At the transition-state theory on r2SCAN+rVV10 level, the reaction O-H* + AlMe2(OiPr) → O-AlMe(OiPr)* + CH4 (AlMe2(OiPr) = isopropoxodimethylaluminium) on TiN(111) with a full monolayer of O at the next-layer N lattice sites and 1/3 ML H bonded to O (lateral cell area 0.93 nm², under 10 Pa of gas) (remark: this method missed its lab check on sticking probabilities) shows a log10 of the reaction probability per collision (250 °C) of 0.0.
According to rev-vdW-DF2//r2SCAN+rVV10, atomic O on β-Si3N4(0001) with NH2 and NH groups at 6.0 and 6.0 per nm² respectively (adsorbate density 0.67 nm^-2) (remark: not checked against measurements; at best metastable, as a reacted form is lower in r2SCAN+rVV10) has an adsorption energy (negative if bound) of -2.74 eV and an adsorption energy (against half a free O2 molecule) of 0.35 eV.
At the ωB97M-V//ωB97X-D3(BJ) level, the gas-phase dissociative electron attachment e⁻ + MgCl(OMe) → MgCl⁻ + OCH3 (remark: not checked against measurements) shows a thermochemical threshold energy at 0 K of 2.41 eV.
According to HISS, O_i defect in amorphous In-Ga oxide, cation ratio In:Ga = 3:1 (peroxide configuration when the defect charge is 0, one O coordinated by two In (2.11, 2.13 Å), the other by In (2.12 Å) and Ga (2.14 Å)) (remark: a learned potential made the glass; not checked against measurements, and a related check on crystals missed; a single hole may be bound too weakly; one site in one model; includes a lasting rearrangement of the glass) has a transition level below conduction band (0/-1) of 0.26 eV and a transition level above valence band (0/-1) of 2.93 eV.
At the HSE06 on r2SCAN geometries level, an In atom (bonded to 5 O; to 6 O without the defect; 2.99 Å from the defect) at interstitial H (charge -1; as a hydroxyl; nearest metals Ga at 2.3 Å, In at 2.5 Å, In at 2.5 Å, In at 2.8 Å and Ga at 2.9 Å) in amorphous indium gallium zinc oxide with an atomic ratio of In:Ga:Zn = 3:1:1 (remark: such values missed their lab check, which had only other elements; a learned potential made the glass; it may ionize in a larger cell; metals trap two of the electrons, and in HSE06 such forms are almost never as stable as charge +1; includes a lasting rearrangement of the glass) shows a quadrupole coupling C_Q of ¹¹⁵In of 310 MHz.
According to scalar-relativistic r2SCAN, a single gas-phase pair of neutral N and Sc atoms (pair energy minus the sum of the isolated-atom energies, lowest state found) (remark: not checked against measurements; the basis may hold a barely bound electron too tightly) has an interaction energy (0.5 Å apart) of 385.9 eV.
According to a collision-limit estimate on ωB97M-V//PBE0-D3(BJ), the gas-phase reaction IrCp(CO)(OH2) → IrCp(CO) + H2O (remark: not checked against measurements; a ground state's spin is unsure) has a log10 of an upper bound on the high-pressure rate constant in s⁻¹ (200 °C) of 9.2, a log10 of an upper bound on the high-pressure rate constant in s⁻¹ (300 °C) of 10.6 and a log10 of an upper bound on the high-pressure rate constant in s⁻¹ (400 °C) of 11.7.
According to binary-encounter-Bethe (BEB) theory on Hartree-Fock orbitals with an ωB97M-V threshold, gaseous TiF4(AsH3) (name: (arsine)tetrafluorotitanium) (remark: not checked against measurements; Hartree-Fock's electronic state may differ from DFT's) has a total electron-impact ionization cross section at 12 eV of 0.109 Å², a total electron-impact ionization cross section at 15 eV of 0.514 Å², a total electron-impact ionization cross section at 20 eV of 2.06 Å², a total electron-impact ionization cross section at 30 eV of 5.56 Å², a total electron-impact ionization cross section at 50 eV of 8.90 Å² and a total electron-impact ionization cross section at 70 eV of 10.1 Å².
According to r2SCAN-D4//ωB97X-D3(BJ), the gas-phase dissociative electron attachment e⁻ + Al(dmae) → Al⁻ + dmae (dmae: 2-dimethylaminoethoxo) (remark: not checked against measurements) has a thermochemical threshold energy at 0 K of 4.32 eV.
At the CCSD(T)//ωB97X-D3(BJ) level, the gas-phase dissociative electron attachment e⁻ + IrMe2 → IrMe⁻ + CH3 (remark: not checked against measurements) shows a thermochemical threshold energy at 0 K of 1.39 eV.
At the PBE0-D3(BJ) on r2SCAN+rVV10 geometries level, the reaction Si-H + H2O → Si-OH + H2 of one molecule with one Si-H bond in Si40C44H60 model of a-SiC:H at 42 at% H (for one representative 1.48 Å bond, attacked Si with Si–H 1.48 Å and Si–C 1.92, 1.93 and 2.03 Å, leaving H bonded to 1 Si) (remark: the same calculation in r2SCAN+rVV10 missed its lab check on reaction energies; the glass is a bond-switching model) shows a reaction energy (from the free gas and the empty glass, with the by-product removed to the gas, negative if favourable) of -0.53 eV.
At the transition-state theory on HSE06-D3(BJ)//r2SCAN+rVV10 level, the reaction C6H5S* + H* → PhSH at a full inhibitor layer of benzenethiol (bound by PhSH + OH* → C6H5S* + H2O; 4.2 per nm²) on a-HfO2 with a surface OH coverage of 6.7 per nm² (1.19 nm² supercell) (remark: r2SCAN+rVV10 missed its lab check on layers' densities and losses; one patch of a glass that a learned potential made) shows a Arrhenius activation energy of the forward reaction (250 °C) of 0.51 eV, a log10 of the rate constant of the forward reaction in s⁻¹ (250 °C) of 8.1, a log10 of the reverse rate constant in s⁻¹ (250 °C) of 10.4, a Arrhenius activation energy of desorption of the gaseous product (250 °C) of 1.25 eV and a log10 of the rate constant of desorption of the gaseous product in s⁻¹ (250 °C) of 6.1.